Calculated properties

With r2SCAN meta-GGA, we obtain for Ba2LaPaO6 (P2_1/c, monoclinic) an effective mass of conduction electrons along a direction inclined 16° to the reciprocal lattice vector a* of 21 m0.
With r²SCAN+rVV10, we obtain for Cs5AuBr4 (I4/mmm, tetragonal) a m_e* in the ab plane of 0.34 m0.
With r²SCAN+U+rVV10, we obtain for MoF5 (C2/m) an electron effective mass at 3° from c* of 10 m0 and a m_e* (3° from [100]) of 21 m0.
With r²SCAN+rVV10, we obtain for TlAgHgS2 (C2/m) an electron effective mass along b of 0.13 m0, an effective mass of conduction electrons along a direction inclined 9° to the reciprocal lattice vector a* of 0.24 m0 and a m_e* at 9° from c of 0.38 m0.